Calculated properties

Q: What does G0W0@r2SCAN give for M-type LuTaO4 (gap: G0W0)?
A: The computed G0W0 direct quasiparticle gap is 6.49 eV.